DFT results

At the DFT-r2SCAN level, V4AgAuS8 (Cm) shows a shortest distance from Ag to its first shell of neighbours of 2.337 Å and a longest distance from Ag to its first shell of neighbours of 2.337 Å.
At the DFT-r2SCAN level, Y8CoAg2 (C2/m, #12) shows a shortest distance from Ag to its first shell of neighbours of 2.871 Å and a longest distance from Ag to its first shell of neighbours of 3.395 Å.
At the HSE06+D3 level, C12H8AgN5O3 (C2, #5) shows a shortest distance from Ag to its first shell of neighbours of 2.206 Å and a longest distance from Ag to its first shell of neighbours of 2.206 Å.